Calculated properties

[r2SCAN meta-GGA] La5Sb4S in I4/m: net magnetization = 0.00 μB/atom
[r2SCAN meta-GGA] Co2Ga3 in P-3m1 (remark: the magnetic order is undecided): net magnetization = 0.26 μB/atom
[r2SCAN meta-GGA] hexagonal Fe₃Al₂Ge in #194: net magnetization = 0.00 μB/atom
[r2SCAN meta-GGA] Ba4Ir2O9 in P-3m1 (remark: the magnetic order is undecided): net magnetization = 0.27 μB/atom